First-principles data

| Compound | Symmetry | System | Theory | Remark | Result |
|---|---|---|---|---|---|
| tetragonal nickel rhodite | - | - | r²SCAN | doubtful: the run may have ended in a false, metastable or unconverged electronic or spin state | density of states within about 0.4 eV of the Fermi energy 0.368 states/eV per atom; degree of spin polarisation around E_F -93.39 % |
| TaWS2Te2 | P-6m2 | niobium atom occupying a tantalum lattice site (Nb_Ta), 11.1% Nb | r²SCAN+D3(BJ) | doubtful: the cells may differ in a second way, such as a distortion that only some of them made, so their differences needn't come from the stated change | density of states within about 0.4 eV of the Fermi energy 0.579 states/eV per atom |
| UNI | - | two-dimensional structure | GAM | doubtful | density of states within about 0.4 eV of the Fermi energy 1.398 states/eV per atom; degree of spin polarisation around E_F 99.98 % |
| Co2Cu4Al | Cm | - | r²SCAN | - | density of states within about 0.4 eV of the Fermi energy 0.482 states/eV per atom; degree of spin polarisation around E_F -39.43 %; maximum local spin moment 1.898 μ_B |